Simulation summary

Task: estimate the rev-vdW-DF2 result for B2(ads) on Al3Ta(110) with Al termination.
Answer: shortest B–Al bond length between adsorbate and surface 2.06 Å, shortest B–Ta bond length between adsorbate and surface 2.40 Å and r(B–B) within the adsorbate 1.63 Å